{"formula": "BaGa", "sg": "R-3m", "case": "+1.5% uniaxial strain along [11-20]", "xc": "r2SCAN+D3(BJ)", "theoretical band-gap energy [eV]": 0.00}